Within HSE06, a neutral Mg-on-Y antisite defect in tetragonal MgY2ScC (P4/mmm) (supercell size: 40 atoms, reference: pure elements) (remark: doubtful: it includes the strain energy of another functional's geometry) is found to have a formation energy of 1.3 eV.

Within HSE06, the neutral Ar interstitial in rhombohedral Ba3FeO4 (R-3c) (periodic cell with 32 atoms) is found to have a computed largest spacing between adjacent energy levels near the Fermi level of 2.620 eV, a computed energy separation between the highest filled and lowest empty states of 2.620 eV, a net spin magnetic moment per cell of 16 Bohr magnetons and a maximum spin magnetic moment on a single atom of 3.339 Bohr magnetons.

Within HSE06+D3, a 2D sheet of monoclinic Mo2SSeTe2 (Cm) (3-layer stack) is found to have a cleavage energy E_cl of 0.4 J/m².

Within LDA, tetragonal NpS2 (P4/nmm) is found to have a N(E) within ~0.4 eV of E_F of 1.968 states/eV per atom, a spin polarization near E_F of 83.67 % and a maximum spin magnetic moment on a single atom of 3.282 Bohr magnetons.

The (001) surface of Ca4IrPt (C2/c) (7.8 Å film) was studied in r²SCAN, where its γ_surf equals 0.9 J/m².

Within SevenNet-l3i5 (machine-learned potential), cubic Au3VSe4 (P-43m) is found to have a volume of 31 Å3/atom.

monoclinic Mg5STe2Se2 (Cm) was studied in PET-MAD-S 1.6 (machine-learned potential), where its bulk modulus B_0 equals 44 GPa.

monoclinic zirconium tritelluride (ZrTe3) (P21/m) was studied in LDA, where its N(E) within ~0.4 eV of E_F equals 0.342 states/eV per atom.

tetragonal MoPd6Al (P4/mmm) was studied in LDA (remark: doubtful: the smearing may have much effect on the result), where its maximum spin magnetic moment on a single atom equals 0.000 Bohr magnetons.

A (11-20) film of Ba2AgSi (about 9 Å thick (on the ordered crystal's own axes)) was studied in HSE06, where its workfunction equals 2.4 eV.

Within TM, triclinic CaLa2RhS4O2 (P-1) (remark: doubtful: it includes the strain energy of another functional's geometry) is found to have an energy relative to the composition-weighted average of CaLa2RhO6 and CaLa2RhS6 in their R-3 forms of -69.34 meV/atom.

Within r²SCAN, substitutional W on the Mn site in cubic VMnRuCo (F-43m) (1 in every 8 substituted) (remark: doubtful: the cells may be in different spin or electronic states, so their differences needn't come from the stated change) is found to have a net spin magnetic moment per cell of 37.35 Bohr magnetons.

Within r²SCAN, substitutional Pb on the In site in rhombohedral AuAg3In (R3m) (1 in every 7 substituted) is found to have a unit-cell parameter a of 3.048 Å, a length of lattice vector c of 35.09 Å, an average nearest-neighbor distance at the 12-coordinate dopant site of 3.080 Å and a relative change in mean atomic volume of 1.218 %.

hexagonal NbMoCo4 (P-6m2) was studied in PBEsol (remark: doubtful: the cells may be in different spin or electronic states, so their differences needn't come from the stated change), where its N(E) within ~0.4 eV of E_F equals 1.539 states/eV per atom.

The (001) surface of monoclinic Ni2AuCu8 (C2/m) (5.5 Å thick) was studied in PBEsol, where its γ_surf equals 2.4 J/m².

Within PBEsol+D3, a (010) film of Ag2AlF5 (about 14 Å thick (on the ordered crystal's own axes), with Br for the outermost F) is found to have a conduction band minimum below the vacuum level of 5.8 eV.

The (110) surface of tetragonal MgMo4Ir5 (P4/mmm) (7.8 Å thick) was studied in r2SCAN+SOC (remark: doubtful: it includes the strain energy of another functional's geometry), where its γ_surf equals 3.1 J/m².

Within PET-OMAD-S (machine-learned potential), a neutral In interstitial in orthorhombic In2Ga2PAs3 (Fmm2) (supercell size: 32 atoms, reference: pure elements) is found to have a formation energy of 2.6 eV.

Within HSE06+D3(BJ), a 2D sheet of monoclinic ZrV2SnSe8 (C2) (2-layer stack) is found to have a maximum spin magnetic moment on a single atom of 1.298 Bohr magnetons.

The (010) surface of orthorhombic La6ZnIn5 (Cmmm) (16.4 Å thick) was studied in PET-OMat-S (machine-learned potential) (remark: doubtful: the cells may differ in a second way, such as a distortion that only some of them made, so their differences needn't come from the stated change), where its γ_surf equals 0.7 J/m².

Within AM05, a neutral Ag interstitial in tetragonal Au5AgSi (P4/mmm) (supercell size: 28 atoms, reference: pure elements) (remark: doubtful: it includes the strain energy of another functional's geometry) is found to have a formation energy of 0.4 eV.

Within MACE-MPA-0 (machine-learned potential), cubic YPdNiIn (F-43m) is found to have a polycrystalline longitudinal elastic wave velocity v_l of 3.845 km s⁻¹, a polycrystalline shear wave velocity of 1.555 km s⁻¹ and an elastic Debye temperature θ_D of 197.5 K.

Within PBEsol, Sr3Au2Sn2Pb2 (Cm) is found to have an E_form of -0.6 eV atom⁻¹.

Within PBEsol, a neutral In-on-Sc antisite defect (site 2 of 4) in orthorhombic Sc4In3N7 (Imm2) (periodic cell with 28 atoms) is found to have a computed largest spacing between adjacent energy levels near the Fermi level of 1.198 eV and a computed energy separation between the highest filled and lowest empty states of 1.198 eV.

Within EAM (force field), monoclinic Ni5Co2Cu4 (Cm) is found to have a polycrystalline shear wave velocity of 2.885 km s⁻¹ and an elastic Debye temperature θ_D of 428.0 K.

Within rVV10, substitutional Sb on the Se site (site 6 of 6) in trigonal TiMo2Se6 (P3m1) (1 in every 24 substituted) is found to have a substitution energy of 1.7 eV.

Within PBEsol, the (11-20) surface of rhombohedral hafnium(IV) nitride (Hf3N4) (R-3m) (8.5 Å thick) is found to have a conduction band minimum below the vacuum level of 2.5 eV.

CaLaYAg (P4mm) was studied in HSE06, where its computed electronic band gap equals 0.0 eV.

Within r²SCAN, the (311) surface of β1-trinickel silicide (6.3 Å thick) is found to have an average nearest-neighbor distance of 2.261 Å, a film thickness t from the outermost nuclear positions of 4.911 Å and a minimum distance between any two atoms of 2.214 Å.

Within r²SCAN, Si substituting for P (site 4 of 4) in Al6NP4As (Pm) (1 in 8) is found to have a unit-cell parameter a of 6.499 Å, a b-axis length of 3.770 Å, a length of lattice vector c of 9.348 Å, an average nearest-neighbor distance at the 4-coordinate dopant site of 2.394 Å and a relative change in mean atomic volume of 1.067 %.

The (11-20) surface of rhombohedral AgCu3 (R-3m) (4.0 Å thick) was studied in AM05, where its workfunction equals 4.2 eV.

A neutral Ga-on-P antisite in Ga4Al2PAs5 (R3) (48-atom cell) was studied in r²SCAN, where its average outward displacement of the defect's nearest neighbors equals 0.070 Å and its maximum host-atom displacement equals 0.099 Å.